orthorhombic Hf2Zr2FeCoNi2 in Amm2, #38, m/n superlattice, m = 1, n = 1
functional: DFT-r2SCAN
mean distance from Fe to its 9 nearest neighbours: 2.665 Å